First-principles data

formula	symmetry	case	method	remark	net spin magnetisation per cell [μB]	largest single-site spin moment (m$_{max}$) [μB]
ICl	Cmcm, No. 63	selenium-for-iodine substitution, 1 in 16	rVV10	doubtful: it relaxed to a cell whose proportions differ from the given one's by over 8%	1	0.481